DFT results

Task: estimate the GGA-PBEsol result for ScNbN2I2 (P-6m2).
Answer: lattice constant a 3.535 Å, lattice constant c 10.69 Å, density 6.023 g/cm³ and mean distance to the nearest neighbour 2.268 Å

Q: What does LDA give for ordered PbS0.5Se0.5 (P4/nmm) (+1.5% shear strain between [100] and [001])?
A: The energy relative to the unstrained cell is 0.248 meV/atom and the shear stress is 0.212 GPa.

Task: estimate the rev-vdW-DF2 result for ordered W0.5Mo0.5SeTe (P3m1).
Answer: calculated smallest direct gap 1.123 eV

When Si3N4 (β, P63) is measured, the formation enthalpy is -827.8 kJ/mol.
Q: What does GGA-PBE give for willemite-II Si3N4?
A: The energy of formation is -0.99 eV per atom.